Calculated properties

1. conversion of one W(CO)6(g) with 3 H2O2(g) to W(s), releasing 6 CO2(g) and 3 H2(g): optB88-vdW//rev-vdW-DF2 (remark: this method missed its lab check, putting depositions too far uphill) electronic reaction energy -9.78 eV, reaction free energy with each gas at 1 bar (200 °C) -12.86 eV, reaction free energy with each gas at 1 bar (300 °C) -13.38 eV, reaction free energy with each gas at 1 bar (400 °C) -13.91 eV
2. the reaction MoCp(CO)2(NO)(g) + 3/2 HCHO(g) → Mo(s) + 3/2 C2H2(g) + HCN(g) + 9/2 CO(g) + 2 H2(g): optB88-vdW//rev-vdW-DF2 (remark: this method missed its lab check, putting depositions too far uphill) electronic reaction energy 6.77 eV, reaction free energy with each gas at 1 bar (200 °C) 1.49 eV, reaction free energy with each gas at 1 bar (300 °C) 0.54 eV, reaction free energy with each gas at 1 bar (400 °C) -0.41 eV
3. reaction Ni(iPr-dad)2(g) + 10 CH3CH(CH3)OH(g) → Ni(s) + 10 CH3C(CH3)O(g) + 4 HCN(g) + 12 CH4(g), iPr-dad: 1,4-diisopropyl-1,4-diazabutadiene: RPBE//rev-vdW-DF2 (remark: this method missed its lab check, putting depositions too far uphill) electronic reaction energy -0.81 eV, reaction free energy with each gas at 1 bar (200 °C) -14.30 eV, reaction free energy with each gas at 1 bar (300 °C) -16.74 eV, reaction free energy with each gas at 1 bar (400 °C) -19.16 eV